Simulation summary

r2SCAN predicts that TiHf2O6 (No. 136) has a magnitude of the Ti quadrupole coupling constant of 11.6 MHz and a position of the highest-frequency peak in the titanium NQR spectrum of 2.44 MHz.
r2SCAN gives Pt(PO4)(OH) (P-1) an E_above_hull of 0.0 meV atom⁻¹, an atomization energy per atom of 4.64 eV per atom, a density of 6.05 g cm⁻³ and a ΔH_f (incl. SOC) of -1.457 eV per atom.
r2SCAN+rVV10 predicts that HgK2Rb2P2 (No. 166) has an energy offset between the first and second valence bands of 0.14 eV.
r2SCAN+rVV10 predicts that AlAuTe2 (No. 72) has a hydrostatic pressure coefficient of the energy gap of -231 meV/GPa, a calculated band-gap deformation potential dE_g/d ln V of 4.66 eV, a calculated rate of change of the minimum vertical gap with the natural logarithm of volume of 4.66 eV and a bulk modulus of elasticity of 20.2 GPa.